Relaxed structures from a DFT study of S on O's site near the interface of amorphous Al2O3 on monolayer MoS2

They can include metastable forms and reference structures, such as a clean host or a free molecule. Learned potentials proposed many of the starting structures, and made any amorphous part.

A periodic cell (Al120H16Mo32O187S65), relaxed in HSE06+D3(BJ):
420
Lattice="12.6898 10.9897 0 -12.6898 10.9897 0 0 0 19.6064" pbc="T T T"
S 0.608 7.101 1.547
S 3.789 7.087 1.527
S 6.968 7.096 1.542
S -7.321 15.317 1.542
S 0.588 1.611 1.639
S -4.152 4.344 1.574
S -0.972 4.346 1.566
S 2.188 4.342 1.577
S -5.74 7.089 1.582
S -2.578 7.102 1.567
S -10.487 9.836 1.583
S -7.321 9.837 1.577
S -4.154 9.838 1.575
S -1.008 9.839 1.592
S 2.198 9.842 1.569
S 5.375 9.848 1.552
S 8.545 9.847 1.564
S -8.909 12.585 1.567
S -5.736 12.58 1.567
S -2.562 12.585 1.579
S 0.587 12.602 1.641
S 3.782 12.597 1.572
S 6.954 12.594 1.574
S 10.127 12.59 1.58
S -4.142 15.33 1.555
S -0.964 15.337 1.568
S 2.193 15.335 1.599
S 5.365 15.334 1.58
S -2.562 18.094 1.559
S 0.617 18.086 1.562
S 3.79 18.074 1.574
S -1.002 20.829 1.592
Mo -2.559 3.44 3.113
Mo 3.784 3.43 3.101
Mo 0.607 3.453 3.136
Mo -4.149 6.173 3.111
Mo -0.976 6.186 3.087
Mo 2.203 6.186 3.082
Mo 5.377 6.166 3.063
Mo -8.899 8.913 3.114
Mo -5.734 8.927 3.116
Mo -2.575 8.924 3.124
Mo 0.598 8.921 3.1
Mo 3.798 8.911 3.08
Mo 6.957 8.926 3.091
Mo 10.116 8.926 3.118
Mo -10.489 11.678 3.115
Mo -7.325 11.673 3.11
Mo -4.154 11.67 3.111
Mo -0.99 11.664 3.131
Mo 2.202 11.676 3.11
Mo 5.366 11.67 3.106
Mo 8.536 11.671 3.109
Mo 11.701 11.666 3.13
Mo -5.734 14.419 3.095
Mo -2.558 14.429 3.105
Mo 0.606 14.44 3.144
Mo 3.782 14.419 3.125
Mo 6.953 14.421 3.119
Mo -4.146 17.164 3.088
Mo -0.975 17.175 3.093
Mo 2.198 17.174 3.113
Mo 5.365 17.159 3.122
Mo 0.596 19.911 3.108
S -0.979 4.384 4.635
S 2.212 4.375 4.644
S -2.558 7.088 4.643
S 0.614 7.09 4.628
S 3.811 7.077 4.593
S 6.95 7.087 4.618
S -10.5 9.826 4.62
S 2.206 9.817 4.606
S 5.368 9.828 4.632
S -8.906 12.594 4.642
S -5.739 12.597 4.646
S -2.569 12.6 4.644
S 3.786 12.578 4.647
S 10.121 12.597 4.645
S -7.317 15.342 4.626
S -4.151 15.339 4.636
S -0.986 15.371 4.637
S -2.567 18.078 4.635
S 0.604 18.085 4.646
S 0.607 1.605 4.661
S -4.145 4.345 4.657
S -5.733 7.092 4.651
S -7.322 9.844 4.652
S -4.155 9.845 4.661
S -0.978 9.827 4.659
S 8.527 9.838 4.65
S 0.607 12.586 4.662
S 6.95 12.583 4.652
S 5.369 15.329 4.662
S 2.202 15.355 4.665
S 3.782 18.079 4.659
S -0.984 20.821 4.659
H 2.073 10.811 6.543
H -10.759 10.704 6.624
H -4.494 7.018 6.785
H -4.287 17.876 6.783
H 8.797 12.537 6.992
H -3.941 12.714 6.98
O -1.386 3.451 7.272
O -1.351 14.533 7.311
O 2.2 2.663 7.399
H -9.536 13.317 7.36
H 3.173 13.303 7.377
O 2.216 13.64 7.398
O -10.499 10.948 7.519
O 2.107 10.979 7.493
S 2.795 7.614 7.553
O -1.204 6.471 7.698
O -4.271 6.91 7.717
O -2.343 9.124 7.71
O -1.025 17.531 7.75
O -4.093 17.802 7.724
O -2.144 20.111 7.704
O -0.423 0.645 7.826
O -0.523 11.677 7.844
O 9.32 12.503 7.79
O -3.43 12.62 7.782
O -7.994 13.028 7.785
O 4.733 13.095 7.786
O 0.422 8.897 7.878
O 0.71 19.89 7.9
Al -1.625 1.96 8.043
O 0.947 5.296 8.041
O 6.638 15.597 8.01
O 3.927 4.785 8.053
O 5.128 10.03 8.131
Al -1.677 13.047 8.058
O -6.013 15.524 8.067
O 3.881 15.851 8.067
O 1.076 16.339 8.076
Al -0.772 4.755 8.173
Al 0.469 7.081 8.209
Al -2.585 7.505 8.204
Al -0.67 15.826 8.202
Al -2.431 18.512 8.227
Al 1.23 1.37 8.277
Al -0.955 9.938 8.268
Al 1.164 12.404 8.258
Al 0.73 18.132 8.326
O 2.693 18.599 8.341
Al -0.722 20.874 8.263
Al 2.244 4.168 8.384
Al 2.028 9.472 8.426
O -8.175 9.934 8.433
Al -7.411 14.565 8.416
Al 5.264 14.644 8.413
Al 2.269 15.118 8.413
Al -10.243 9.406 8.497
Al -5.623 6.111 8.647
O 5.783 7.143 8.597
O -7.11 7.188 8.598
Al 5.335 11.67 8.621
Al -5.467 17.024 8.65
Al 4.181 6.386 8.736
Al -7.545 11.622 8.714
Al 3.936 17.459 8.775
Al 5.632 8.817 9.237
O -5.895 12.132 9.17
O 6.894 12.238 9.203
O 0.419 13.798 9.245
O 0.408 2.755 9.259
Al -7.222 8.772 9.385
Al -4.153 12.477 9.439
Al 8.647 12.5 9.484
O 2.174 12.117 9.698
O -10.431 12.154 9.713
O -2.071 1.956 9.787
O -2.088 12.983 9.8
O -1.201 4.711 9.893
O -2.658 7.169 9.904
O -1.144 15.751 9.914
O -2.581 18.209 9.932
O 0.102 7.29 9.957
O -0.784 9.973 10.048
O 0.2 18.3 10.03
O 2.631 3.893 10.079
O 2.677 14.813 10.096
O -0.681 20.957 10.057
O 1.99 9.679 10.175
O -3.43 11.034 10.178
O 9.3 11.015 10.22
O -7.47 14.401 10.21
O 5.271 14.462 10.21
O -5.159 6.239 10.347
O 6.886 9.333 10.327
O -5.873 9.394 10.264
O -10.594 9.705 10.257
O 4.818 11.549 10.409
O -5.042 17.16 10.357
O 3.754 6.225 10.456
O -7.886 11.569 10.509
O 3.694 17.19 10.529
Al 1.657 2.563 10.618
Al 1.644 13.527 10.63
Al -0.925 3.063 10.692
Al -1.244 6.295 10.729
O 4.542 8.694 10.667
O -4.719 13.614 10.681
O 8.047 13.656 10.707
Al -0.93 14.094 10.692
Al -1.69 11.309 10.811
Al 11.039 11.259 10.82
Al -1.181 17.333 10.764
O -8.11 8.62 10.894
Al 0.445 8.816 10.882
Al 3.093 11.165 10.86
Al -6.511 12.942 10.879
Al 6.242 12.985 10.853
Al 0.533 19.835 10.925
Al -9.618 11.186 10.95
Al 4 4.516 11.091
Al -4.533 10.108 11.128
Al 4.007 15.493 11.115
Al 8.19 10.107 11.172
Al -3.793 7.151 11.341
O -0.264 1.241 11.401
O -0.27 12.241 11.381
Al -3.747 18.152 11.35
Al 3.396 7.651 11.525
Al 5.572 10.009 11.627
Al 3.385 18.574 11.642
Al -7.129 10.008 11.742
O 0.539 3.349 11.817
Al -5.886 5.652 11.821
O -3.557 8.842 11.846
O 0.535 14.339 11.821
Al -5.854 16.645 11.815
O 9.166 8.843 11.891
O 1.706 7.927 12.027
O -5.692 11.212 12.004
O 7.003 11.242 11.973
O -2.118 3.466 12.087
O -2.517 6.174 12.087
O -10.159 12.715 12.111
O 2.536 12.7 12.1
Al -3.879 14.153 12.095
Al 8.835 14.172 12.143
O -2.144 14.472 12.065
O -2.479 17.188 12.113
O 1.73 18.941 12.134
O -0.178 5.735 12.241
O 5.301 5.028 12.285
O -0.675 8.468 12.33
O 3.813 10.364 12.327
O 5.284 16.013 12.324
O -0.15 16.73 12.272
O -8.842 10.409 12.418
O -0.649 19.462 12.352
O 10.55 10.847 12.541
O -2.175 10.856 12.518
O 2.868 4.426 12.597
O -6.867 13.312 12.63
O 5.824 13.322 12.608
O 2.857 15.408 12.621
O -5.023 4.36 12.72
O -5.012 15.342 12.709
O -4.978 6.828 12.773
O 7.727 6.835 12.773
Al 0.658 1.665 12.866
Al 0.644 12.649 12.858
Al 0.987 4.505 13.087
Al -1.759 4.927 13.085
Al 0.43 7.197 13.095
O 6.137 9.096 13.086
Al -2.175 9.155 13.058
Al 10.547 9.15 13.088
Al 0.984 15.486 13.105
Al -1.765 15.911 13.092
Al 0.43 18.193 13.139
O 3.976 7.213 13.214
O -6.531 9.074 13.168
O -3.93 12.83 13.221
O 8.769 12.83 13.245
O 3.977 18.165 13.317
Al 3.159 2.757 13.597
Al -5.658 12.279 13.62
Al 7.028 12.275 13.596
Al 3.149 13.741 13.588
O -11.37 11.093 13.692
O 1.304 11.087 13.663
Al -2.427 12.094 13.711
Al 10.279 12.093 13.717
Al -6.64 14.841 13.688
Al 6.039 14.838 13.693
Al 3.049 10.883 13.768
Al 3.386 5.666 13.936
Al -9.632 10.875 13.851
Al 3.374 16.618 14.004
O -0.732 1.606 14.103
O 1.439 2.924 14.122
Al -4.61 5.731 14.113
O 1.555 5.955 14.075
Al -7.825 8.456 14.148
Al 4.865 8.481 14.075
O -0.748 12.591 14.09
O 1.43 13.893 14.121
Al -4.595 16.727 14.112
O 1.546 16.912 14.138
O -0.522 4.403 14.314
O -3.076 4.798 14.303
O -0.531 15.378 14.318
O -3.075 15.786 14.313
O 4.304 3.922 14.451
O -3.282 8.674 14.471
O 9.429 8.668 14.493
O 4.291 14.9 14.475
O -0.631 7.184 14.636
O -9.021 12.325 14.634
O 3.67 12.31 14.597
Al -5.247 9.184 14.744
Al 7.465 9.178 14.73
O -0.623 18.178 14.669
O 3.596 9.559 14.83
O -5.782 10.941 14.793
O 6.924 10.929 14.765
O -5.866 13.64 14.823
O 6.811 13.63 14.813
O -6.163 16.272 14.801
O 6.517 16.266 14.818
O -9.086 9.549 14.899
O -1.045 9.795 14.851
O -1.025 20.78 14.88
Al -12.488 11.013 15.045
Al 0.195 11.007 15.022
O -2.953 11.471 15.221
O 9.757 11.463 15.228
Al -0.129 2.882 15.388
O 5.982 8.294 15.411
Al -0.138 13.863 15.388
O -6.706 8.289 15.476
Al -0.001 5.691 15.662
O 3.628 5.927 15.736
O -4.247 6.573 15.716
Al -2.605 7.174 15.747
Al 0.017 16.674 15.671
O -4.238 17.564 15.72
O 3.624 16.889 15.8
Al -2.591 18.162 15.761
Al -0.19 8.424 15.932
Al -2.817 4.387 16.034
Al -2.704 9.843 16.009
Al 9.992 9.84 16.026
Al -2.816 15.377 16.043
Al -0.18 19.415 15.97
O 1.108 9.671 16.076
O 1.116 20.668 16.127
O 0.482 1.333 16.234
O -1.92 2.863 16.244
Al 4.391 4.39 16.207
O 0.47 12.308 16.221
O -1.923 13.85 16.248
Al 4.396 15.353 16.235
Al 4.043 12.456 16.343
O -1.724 5.721 16.39
Al 2.833 9.573 16.41
O -4.484 9.662 16.415
O 8.204 9.659 16.41
Al -8.642 12.471 16.376
O -1.714 16.704 16.4
O 0.641 4.169 16.475
Al -9.852 9.568 16.478
O 0.642 15.142 16.478
Al -5.631 5.534 16.59
O 0.931 7.05 16.576
Al 7.03 11.047 16.604
Al -5.659 11.051 16.629
Al -5.709 13.78 16.582
Al 6.982 13.772 16.571
Al -5.631 16.528 16.578
O 0.938 18.037 16.61
O -1.82 8.399 16.735
Al -2.876 12.426 16.688
Al 9.816 12.428 16.687
O 3.329 3.061 16.773
O -4.39 4.155 16.773
O 5.691 12.33 16.838
O 3.326 14.028 16.782
O -4.391 15.15 16.784
O -1.817 19.387 16.761
O -6.994 12.34 16.867
Al 2.612 6.665 17.03
O -6.825 15.118 17.034
Al 5.527 8.121 17.102
O 2.976 11.217 17.135
O -4.57 12.465 17.14
O 8.117 12.46 17.125
O 5.873 15.104 17.053
Al 2.61 17.639 17.086
Al -7.153 8.114 17.163
O 3.599 8.196 17.225
O -9.707 11.229 17.173
O -9.088 8.183 17.288
O -2.155 11.02 17.475
O 10.53 11.026 17.492
Al 1.958 3.872 17.583
O 6.274 6.705 17.613
O 5.905 9.818 17.63
Al 1.34 11.806 17.636
Al 1.951 14.841 17.594
O -6.401 6.691 17.652
O -6.772 9.818 17.676
Al -11.347 11.823 17.655
H -1.385 10.869 18.045
O 2.629 5.343 18.128
H 11.302 10.886 18.062
O 2.6 16.309 18.176
H 5.373 10.255 18.296
H -7.282 10.253 18.361
O 1.523 2.41 18.53
O 1.516 13.372 18.527
O 0.354 10.819 18.632
O -12.34 10.854 18.661
H 0.654 10.097 19.178
H 0.634 21.091 19.173
H 1.07 2.401 19.387
H 1.058 13.354 19.381
